* P21/c monoclinic phase of Hf0.5Zr0.5O2 with Sn dopants occupying 6.25% of cation sites, Hf15Zr15Sn2O64 SQS supercell, one configuration, matched to the polar phase's (001) plane at -2% biaxial strain, own lowest-energy orientation: r2SCAN+rVV10 mean atomic charge of Sn from Bader analysis 2.62 e, mean atomic charge of Hf from Bader analysis 2.71 e, mean atomic charge of Zr from Bader analysis 2.68 e, mean atomic charge of O from Bader analysis -1.35 e
* bare Cu(111), surface Cu atom (bonded to H and 9 Cu, and to Al of the adsorbate; 0.1 Å above the adsorbate-free surface's top heavy atom; one of 2 alike) beside reacted AlH3(NEtMe2) (split into C4H13AlN (on Cu) and H (on Cu)), coverage 1.14 per nm²: PBEsol ΔSCF on r2SCAN+rVV10 geometries (remark: its lab check passed, but had no case like this; other products may be lower) Fermi-referenced Cu 2p3/2 XPS binding energy calibrated to a single measured peak 933.18 eV, Cu 2p3/2 CLS relative to the substrate component 0.37 eV
* gas-phase reaction CoF → Co + F: CCSD(T)//PBE0-D3(BJ) (remark: a large T1 diagnostic) BDE_298 385.0 kJ mol⁻¹
* MgO(100) at zero adsorbate coverage, reaction Mg* + 2 HCOOH(g) → Mg vacancy holding 2 H + Mg(HCOO)2(g) at a top Mg atom (originally bonded to 5 O), lateral cell area of 1.41 nm²: r2SCAN+rVV10 (remark: this method missed its lab check on which materials etch) energy change of the overall reaction per etched atom 0.59 eV
* gaseous Cu(OiPr), name: isopropoxocopper: binary-encounter-Bethe (BEB) theory on Hartree-Fock orbitals with an ωB97M-V threshold (remark: not checked against measurements; Hartree-Fock's electronic state may differ from DFT's) total cross section for ionization by electron impact at 70 eV 12.5 Å², total cross section for ionization by electron impact at 100 eV 12.8 Å², total cross section for ionization by electron impact at 200 eV 11.2 Å², total cross section for ionization by electron impact at 500 eV 7.23 Å², total cross section for ionization by electron impact at 1000 eV 4.59 Å²
* splitting of surface-bound SiH2I2 into surface-bound SiH2I and I on the Ni/Si-terminated (111) face of NiSi already carrying 2.6 adsorbed silicon atoms per square nanometer, simulation cell of 1.16 nm² in the surface plane: harmonic transition-state theory on RPBE//rev-vdW-DF2 (remark: the reactant is unbound in this method, so this means little) 200 °C forward rate constant, log10(k/s⁻¹) 7.6, 300 °C forward rate constant, log10(k/s⁻¹) 8.4, 400 °C forward rate constant, log10(k/s⁻¹) 9.0
* amorphous 2:1:3 indium-gallium-zinc oxide, Zn atom (neighbours O at 1.85, 1.93 and 1.99 Å; nearest metal Zn at 2.96 Å; 1.96 Å from the defect) at an O vacancy (charge +1; the missing O was bonded to 1 Ga and 2 Zn; nearest metals Ga at 1.7 Å, Zn at 2.0 Å, Zn at 2.1 Å, Zn at 3.0 Å and Ga at 3.5 Å): DFT (r2SCAN) (remark: not checked against measurements; a learned potential made the glass; the isotropic part lacks core polarization; this form is never the stable one in HSE06) a_iso(⁶⁷Zn) 39.3 MHz, principal ⁶⁷Zn HFCC (smallest in magnitude) 34.7 MHz, intermediate-magnitude principal value of the ⁶⁷Zn hyperfine tensor 36.8 MHz, largest-magnitude principal component of the zinc-67 hyperfine interaction 46.5 MHz
* amorphous porous organosilicate (SiCOH) with a 2:3 molar ratio of methyl groups to silicon (Si27C18O45H54 structural model), reaction Si-CH3 + HF → Si-F + CH4 of one molecule with one Si-CH3 bond, at one 1.84 Å Si–C linkage selected for a low-energy final state, target Si bonded to 3 O and 1 C, leaving C to 3 H and 1 Si, with Si–C–X angles of 109°, 111° and 113°: PBE0-D3(BJ) on r2SCAN+rVV10 geometries (remark: barely checked against measurements; the glass is a bond-switching model; probably about 0.2 eV too low, to judge by coupled cluster on molecules) energy of the transition state with respect to the separated reactants (free molecule and glass) 1.65 eV, ΔE‡ relative to the molecule's lowest minimum beside the bond 1.72 eV
* amorphous SiO2 surface with OH at an areal density of 4.1 nm⁻², C atom (in C2H4O; bonded to H, O and C, and to O of the surface) of reacted MeCHO (inserted into a surface Si-O bond), surface concentration Γ = 0.69 nm⁻²: HSE06 ΔSCF on r2SCAN+rVV10 geometries (remark: its lab check passed, but had no case like this; one small patch, and a learned potential made the glass; the surface is metastable, as it has a lower form; other products may be lower) C 1s core-electron binding energy (CEBE) from the adsorbate-free substrate's vacuum level on a scale anchored to one measured line 294.22 eV
* Ni2Si (space group Pnma), Si_Ni antisite paired with an Ni interstitial, minimum-energy arrangement from the configurations searched: PBEsol + dilute-defect thermodynamics with r2SCAN vibrations (remark: not checked against measurements) base-10 logarithm of the equilibrium number of defects per lattice site at 400 °C in the stoichiometric compound -28.2, log₁₀ of the thermal-equilibrium defect concentration per lattice site at 400 °C for an 0.2 at.% Ni excess -31.4, log₁₀ of the thermal-equilibrium defect concentration per lattice site at 400 °C for an 0.2 at.% Si excess -19.5
* CH3I* dissociation to CH3* + I* at the (111) surface of iridium: harmonic transition-state theory on rev-vdW-DF2 (remark: this method missed its lab check on barriers) 200 °C forward rate constant, log10(k/s⁻¹) 7.9, 300 °C forward rate constant, log10(k/s⁻¹) 8.7, 400 °C forward rate constant, log10(k/s⁻¹) 9.3, log10(k_rev/s⁻¹) at 300 °C, per site at unit coverages -3.2, base-10 logarithm of the reactive sticking coefficient at 300 °C 0.0
* α-Al2O3 (0001) (hydroxylated, bridging OH: 15.3 nm⁻²), O atom (in C10H14IrO4; bonded to C; accepting 2 H bonds from O) of the adsorbed product of the step O-H* + Ir(acac)3 → O-Ir(acac)2* + Hacac, surface concentration Γ = 0.73 nm⁻²: HSE06 ΔSCF on r2SCAN+rVV10 geometries (remark: its lab check passed, but had no case like this; the product may have lower forms) O 1s core-electron binding energy (CEBE) from the adsorbate-free substrate's vacuum level on a scale anchored to one measured line 534.84 eV, O 1s CLS relative to the substrate component 0.68 eV
* crystalline GaAs (F-43m) containing 6.25 Si_As impurities per hundred As sites (1.4×10²¹ cm⁻³), periodically repeated neutral dopants, lattice constants fixed at the undoped r2SCAN values, no SOC: DFT (r2SCAN) (remark: not checked against measurements) hole–dopant coupling strength (RMS matrix element × cell volume, Δk = 0.78 Å⁻¹, 0.29 eV from the VBM) 84 eV Å³
* HfO2 (space group Pca21), C on O's site, charge -1, spin 1/2, on the O site with 4 Hf at a mean 2.18 Å, about C1 symmetry, nucleus: O with 3 Hf at 2.02 to 2.16 Å, 2.84 Å from the atom with the most spin: r2SCAN on HSE06 geometries (remark: the electron may be partly the host's own; in a test radical the isotropic part was over 25% off the all-electron value) a_iso(¹⁷O) -6.69 MHz, ¹⁷O anisotropic hfi parameter (A∥ − a)/2 -2.76 MHz
* substrate-free ZrO2 film 3 cation layers thick, cut parallel to the (110) plane of the tetragonal P42/nmc crystal, indexing cell: 3.6 × 3.6 × 5.2 Å, adsorbates: none: r2SCAN+rVV10 (remark: not checked against measurements; the film left that phase as it relaxed, and what it became depends on the search; the k-mesh can miss a band edge) average ionization potential of the two surfaces 7.50 eV, electron affinity averaged over both surfaces 3.33 eV, computed energy band gap (counting any surface states) 4.17 eV
* gas-phase abstraction from Ga(CH3)3 by OH to form Ga(CH2)(CH3)2 and H2O: transition-state theory with Eckart tunneling on CCSD(T)//ωB97X-D3(BJ) (remark: this method's rates of abstraction were about tenfold off measurements; in ωB97M-V at 300 °C it's limited by collisions, so only an upper bound; overstated, as the saddle lies below the reactants; its basis overbinds saddles with such heavy atoms, so the barrier is probably too low) decadic logarithm of the reaction rate constant in cm³ per molecule per second at 100 °C in the high-pressure limit -9.2, decadic logarithm of the reaction rate constant in cm³ per molecule per second at 200 °C in the high-pressure limit -9.2, decadic logarithm of the reaction rate constant in cm³ per molecule per second at 300 °C in the high-pressure limit -9.2, decadic logarithm of the reaction rate constant in cm³ per molecule per second at 400 °C in the high-pressure limit -9.3